{"compound": "orthorhombic Ge₂CO₆", "space_group": "C222", "system": "pressurized to 7.5 GPa", "method": "PET-OMat-S+D3(BJ) (machine-learned potential)", "mean atomic volume [A^3/atom]": 12}